Simulation summary

- Au2GeP3 in Pc: r2SCAN G-modulus 39 GPa, Young modulus 102 GPa
- Ga7As5Se3 in P213, No. 198: r²SCAN+rVV10 G-modulus 37 GPa, Young modulus 92 GPa
- BaReO3 in Pm-3m: r2SCAN G-modulus 101 GPa, Young modulus 258 GPa
- Mg3InN in Pm-3m, No. 221: r2SCAN G-modulus 51 GPa, Young modulus 125 GPa
- InTeS in P21/c, No. 14: r²SCAN+rVV10 G-modulus 16 GPa, Young modulus 41 GPa
- Ti6Al2N in I4/mmm: r2SCAN G-modulus 51 GPa, Young modulus 138 GPa
- RbPt2IrSe6 in C2/m: r²SCAN+rVV10 G-modulus 24 GPa, Young modulus 63 GPa
- Ca3Pd15Bi2 in P4/mmm, No. 123: r2SCAN G-modulus 39 GPa, Young modulus 106 GPa
- Rh2As in Fm-3m: r²SCAN+rVV10 G-modulus 83 GPa, Young modulus 220 GPa
- Pt3Ag in R-3m, No. 166: r2SCAN G-modulus 59 GPa, Young modulus 161 GPa
- SrNdGaO4 in Pnma, No. 62: r2SCAN G-modulus 48 GPa, Young modulus 126 GPa
- MnAl3Cr4O12 in P-1, No. 2: r²SCAN+U G-modulus 113 GPa, Young modulus 293 GPa